V3Fe3Ga2C2 (P-4m2) by PBE => net spin moment 0.48 μB per atom
SnGeSi6 (Cm), Cm ordering, 67% unlike pairs by LDA => E_form 0.07 eV per atom
Co3Pt2Cu3 (P4mm) by PBEsol => lattice constant a 3.645 angstrom, unit-cell parameter c 7.265 angstrom, volumetric mass density 13.04 g cm⁻³, mean nearest-neighbour distance 2.518 angstrom, minimum distance from Co to its nearest neighbors 2.435 angstrom, maximum distance from Co to its first-shell neighbors 2.674 angstrom
LiAlNb2O6 (Pmm2), at 8 GPa by HSE06 => theoretical VBM–CBM gap 0.00 eV